DFT results

r2SCAN, with a core hole run on Sr2Pb6La4V5S22 (P-1), element: S finished: site-averaged sulfur 2p3/2 XPS binding energy calculated with a core hole = 160.64 eV, span of 2p3/2 XPS binding energies over all sulfur sites = 1.17 eV